First-principles data

According to ωB97M-V//ωB97X-D3(BJ), the gas-phase dissociation Cr(C6H6)(CO)2 → Cr(CO)2 + C6H6 (remark: not checked against measurements; a ground state's spin is unsure; spin-contaminated) has a bond dissociation energy at 0 K of 2.08 eV.